Within scalar-relativistic MP2, an isolated pair of neutral Na and Cs atoms (lowest electronic state found, relative to the separate atoms) (remark: not checked against measurements) is found to have an interaction energy at a separation of 3.25 Å of -0.271 eV.
Within optB88-vdW//rev-vdW-DF2, SiHCl2 adsorbed on Si-terminated PtSi(011) (axes b < a < c) precovered with 5.1 F per nm² (slab area 1.58 × 10⁻¹⁴ cm² per cell) (remark: the same calculation in rev-vdW-DF2 missed its lab check on clean surfaces) is found to have an energy of formation from HCl(g), SiH4(g) and H2(g) of -2.16 eV and a change in adsorption energy relative to the clean surface (positive = weaker binding) of 0.56 eV.
wurtzite AlN with La on 16.7% of the cation sites ((0001) film at -2% biaxial strain, one quasi-random Al40La8N48 cell, lowest unconstrained path found for polarization reversal in 48 formula units) was studied in HSE06 on r2SCAN+rVV10 geometries (remark: not checked against measurements), where its energy barrier for polarization reversal equals 39.5 meV per formula unit.
the aqueous reaction H2O + SiF3(OAs(OH)2) → As(OH)3 + SiF3(OH) (undissociated molecules at 1 mol/L in pure water, no explicit solvent) was studied in PBE0-D3(BJ)/SMD//B3LYP-D4 (remark: checked against only a few measurements), where its ΔG_rxn at 25 °C equals -5.0 kJ mol⁻¹.
Si(OH)3–OPO(OH)2 in an aqueous environment (reactant state, dash marks the bond to be attacked) was studied in ωB97M-V/SMD//B3LYP-D4, where its Si(central)–O(leaving) Wiberg index equals 0.63, its IAO-derived charge of the silicon center equals 1.98 e, its partial charge on the leaving oxygen from intrinsic atomic orbital analysis equals -0.98 e, its E_HOMO equals -11.441 eV and its lowest unoccupied MO energy (orbital may be spatially diffuse) equals 0.511 eV.
Within r2SCAN-D4//ωB97X-D3(BJ), the gas-phase dissociation Si(NCO)2 → Si(NCO) + NCO (remark: not checked against measurements) is found to have a BDE at 0 K of 4.61 eV.
Within ωB97M-V//ωB97X-D3(BJ), gaseous RhCp is found to have a 2S+1 (ground state) of 3.
Within DFT-r2SCAN, an In atom (bonded to 5 O; 3.38 Å from the defect) at an O vacancy holding one H (charge -1; as H on metal; the missing O was bonded to 4 In; nearest metals In at 1.9 Å, In at 2.0 Å, In at 2.3 Å, In at 2.3 Å and Ga at 3.5 Å) in In-Ga-Zn oxide (amorphous, 3:1:2 metal atomic ratio) (remark: such values missed their lab check, which had only other elements; a learned potential made the glass; metals trap two of the electrons, and in HSE06 such forms are almost never as stable as charge +1) is found to have a quadrupole coupling constant C_Q of ¹¹⁵In of -150 MHz and a quadrupolar asymmetry parameter ηQ of 0.66.
An In atom (in CH3In; bonded to C, and to 3 Rh of the surface) of reacted InMe3 (split into CH3In (on Rh) and 2 × CH3 (on Rh)) on pristine Rh(111) (θ = 1.01 nm⁻²) was studied in PBEsol ΔSCF on r2SCAN+rVV10 geometries (remark: not checked against measurements; other products may be lower), where its core-level In 3d5/2 binding-energy shift (relative to In bonded to 3 C in gaseous InMe3, after adding the adsorbate-free surface's work function) equals -1.49 eV.
Within CCSD(T)//PBE0-D3(BJ), the gas-phase reaction SnMe3Et → SnMe2Et + Me is found to have a bond dissociation enthalpy at 298 K of 293.0 kJ mol⁻¹.
gaseous MoO2Cl(NH2) (name: amidochlorodioxomolybdenum) was studied in B2GP-PLYP-D3(BJ)//ωB97X-D3(BJ) (remark: not checked against measurements; a structure keeps a stray imaginary mode), where its adiabatic EA equals 1.61 eV and its negative-ion vertical detachment energy equals 2.38 eV.
An O atom (neighbours Ga at 1.82 Å (which has 3 O), In at 2.10 Å (6 O), In at 2.28 Å (5 O); 3.13 Å from the defect) at an O vacancy (charge +1; the missing O was bonded to 2 In and 1 Ga; nearest metals Ga at 1.6 Å, In at 2.5 Å, In at 2.6 Å, Zn at 2.9 Å and Ga at 2.9 Å) in In-Ga-Zn oxide (amorphous, 2:3:1 metal atomic ratio) was studied in DFT-r2SCAN (remark: a learned potential made the glass; this form is never the stable one in HSE06), where its integrated s spin density within the atom's PAW sphere equals 0.007 electrons and its spin-up minus spin-down p occupancy of the atom's PAW sphere equals 0.066 electrons.